First-principles data

1. MgSrBaP2 (Cm, No. 8): LDA hole effective mass (harmonic mean over directions) 0.468 m₀
2. inverse Heusler AlFeMn2 (F-43m, No. 216), with the lattice vectors of Mn2FeGa: MACE-MPA-0 (machine-learned potential) (remark: without LO-TO splitting) highest optical phonon frequency at Γ 293 1/cm
3. In3GaTeS3 (Pm): PET-MAD-S 1.6 (machine-learned potential) formation energy per atom -0.58 eV atom⁻¹
4. Cd4PdY (F-43m, No. 216): r2SCAN (remark: doubtful: two programs disagree under PBEsol) average nearest-neighbor distance 2.974 Å, cell length a 7.979 Å, Cd-site bond length averaged over the 6 nearest neighbours 2.821 Å
5. TaSn (P213): WC theoretical electronic band gap 0.00 eV
6. ScInAlN3 (P3m1), at 4 GPa: PBEsol (remark: without LO-TO splitting) highest optical phonon frequency at Γ 676 1/cm
7. Ni9Cu2Ag (C2/m): HSE06 (remark: doubtful) volume per atom 11.9 Å³ per atom
8. Zn3Ga4Ba (P4/mmm, No. 123): PBEsol lowest zone-center optical phonon frequency (negative if imaginary) 31.06 1/cm, ρph(300 K) in the ab plane 19.20 μΩ-cm, ρc (phonon-limited, 300 K) 62.75 μΩ-cm, λ 0.652, conduction-electron mean free path at 300 K 6.200 nm
9. InGeS (P4/nmm, No. 129): HSE06 density of states within about 0.2 eV of the Fermi energy 0.283 states/eV per atom
10. SiSn (R-3m): HISS+SOC theoretical electronic band gap 1.07 eV
11. AuKCl2 (P63/mmc, No. 194): r2SCAN theoretical electronic band gap 3.95 eV
12. In2ScN3 (Immm, No. 71): PBEsol polycrystalline transverse sound velocity 3.816 km s⁻¹, ΘD (elastic) 549.7 K
13. PbGe (Pmm2, No. 25), with the lattice vectors of SnGe: PBEsol density of states within about 0.2 eV of the Fermi energy 0.193 states/eV per atom
14. GaBeB (F-43m, No. 216): PBEsol Poisson's ratio νH in the Hill approximation 0.203, polycrystalline longitudinal sound velocity 7.711 km s⁻¹, polycrystalline transverse sound velocity 4.709 km s⁻¹, ΘD (elastic) 714.4 K
15. Sr5MgO6 (C2/m), +3% biaxial strain in the (100) plane, other dimensions held: r2SCAN+D3(BJ)-ATM strain-induced change in total energy 19.91 meV/atom, average in-plane stress (tensile positive) 6.347 GPa
16. Ba2AlTaO6 (Fm-3m), at 4 GPa: HSE06+BSE EB of the lowest-lying direct exciton 0.746 eV, n(589 nm) with excitonic effects 2.204